DFT results

Task: estimate the r2SCAN ΔSCF on r2SCAN+rVV10 geometries result for a surface Mo atom (bonded to 10 Mo, and to C of the adsorbate; level with the adsorbate-free surface's top heavy atom; one of 4 alike) beside intact adsorbed Ru(EtCp)2 on bare Mo(110) surface (0.89 nm⁻² coverage) (remark: its lab check passed, but had no case like this; partly dissociated, with a bond stretched by over 18%).
Answer: core-level Mo 3d5/2 binding energy (from the Fermi level, calibrated to one measured line) 227.75 eV, core-level Mo 3d5/2 binding-energy shift (relative to the substrate's own line) -0.15 eV, initial-state part of the Mo 3d5/2 shift (relative to the substrate's own line) -0.05 eV and final-state (screening) part of the Mo 3d5/2 shift (relative to the substrate's own line) -0.10 eV